## C$_{17}$H$_{15}$N$_{2}$O$_{2}$ [Cc]
HSE results
maximum absolute local magnetic moment on O (atomic-sphere integration): 0.24 μ_B
maximum absolute local magnetic moment on N (atomic-sphere integration): 0.18 μ_B

## SrCo(AsO$_{4}$)(OH) [P2$_{1}$2$_{1}$2$_{1}$]
HSE results
maximum absolute local magnetic moment on Co (atomic-sphere integration): 2.57 μ_B

## Rb$_{3}$NaCd$_{2}$F$_{9}$ [P-3m1]
HSE results
maximum absolute local magnetic moment on Cd (atomic-sphere integration): 0.12 μ_B
maximum absolute local magnetic moment on F (atomic-sphere integration): 0.11 μ_B

## CoB$_{4}$O$_{7}$ [Cmcm]
HSE results
maximum absolute local magnetic moment on Co (atomic-sphere integration): 2.62 μ_B

## NiPdF6 [Fm-3m]
HSE results
maximum absolute local magnetic moment on Ni (atomic-sphere integration): 1.71 μ_B

## K6FeCl8 [Immm]
HSE results
maximum absolute local magnetic moment on Fe (atomic-sphere integration): 3.66 μ_B

## CeMnO$_{4}$ [I-4m2]
HSE results
maximum absolute local magnetic moment on Mn (atomic-sphere integration): 2.76 μ_B
maximum absolute local magnetic moment on O (atomic-sphere integration): 0.10 μ_B

## LiCuSbO$_{4}$ [Imma]
HSE results
maximum absolute local magnetic moment on Cu (atomic-sphere integration): 0.74 μ_B
maximum absolute local magnetic moment on O (atomic-sphere integration): 0.13 μ_B

## Ba$_{3}$InRh$_{2}$O$_{9}$ [P6$_{3}$/mmc]
HSE results
maximum absolute local magnetic moment on Rh (atomic-sphere integration): 0.77 μ_B
maximum absolute local magnetic moment on O (atomic-sphere integration): 0.16 μ_B

## MnAsO4·H2O [C2/c]
HSE results
maximum absolute local magnetic moment on Mn (atomic-sphere integration): 3.33 μ_B

## C$_{10}$H$_{15}$Cl$_{2}$CrO [P-1]
HSE results
maximum absolute local magnetic moment on Cr (atomic-sphere integration): 0.92 μ_B
maximum absolute local magnetic moment on O (atomic-sphere integration): 0.18 μ_B

## CsMo$_{3}$O$_{8}$ [P-3m1]
HSE results
maximum absolute local magnetic moment on Mo (atomic-sphere integration): 1.60 μ_B